{"formula": "ordered Al₂Te₀.₅S₂.₅", "sg": "Imm2, No. 44", "xc": "PBEsol", "ΔH_mix relative to Al₂S₃ (I41md) and Al₂Te₃ (I41md) [meV atom⁻¹]": -17.53}